Calculated properties

compound  space group  case  functional  plasma energy of the free electrons [eV]
WRePt  P-6m2  wavelength: 633, thickness: 10  PBEsol, from the optical spectrum  4.97